Calculated properties

Calculations on Pd<sub>2</sub>TlSe<sub>3</sub> (space group P-3m1) (temperature: 300) with Boltzmann equation in PBEsol (remark: relaxed again to a c axis 8% shorter than its try's) yield a mean width of the phonons, as a share of their frequency, at 300 K by the Boltzmann equation in PBEsol of 1.77 % and a share of the lattice thermal conductivity that is tunnelling between modes at 300 K by the Boltzmann equation in PBEsol of 6.33 %.

With Boltzmann equation in PBEsol, we obtain for Tl<sub>2</sub>SiSe<sub>3</sub> (space group P-1) (temperature: 300) a mean width of the phonons, as a share of their frequency, at 300 K by the Boltzmann equation in PBEsol of 14.06 %.

With Boltzmann equation in PBEsol, we obtain for Ag<sub>2</sub>CaTe<sub>2</sub> (space group P-3m1) (temperature: 300) a mean width of the phonons, as a share of their frequency, at 300 K by the Boltzmann equation in PBEsol of 21.13 %.